Calculated properties

Formula; Symmetry; Functional; Modulus of rigidity (G) [GPa]; E [GPa]
ZnAl31As31Po; #160; PBEsol; 38; 97